Computed values

crystal; symmetry; case; method; near-Fermi-level density of states (DOS, window half-width ≈ 0.4 eV) [states/eV per atom]
3R-TaSe2; -; -; r²SCAN-L; 0.651
BaPd2GeAs; I4/mmm; -; r²SCAN-L; 0.446
Ti3ZnN; P63/mmc; As substituting for N, 1 in 6; AM05; 0.612
Zr8CO3; C2/m; -; DFT (r2SCAN); 0.599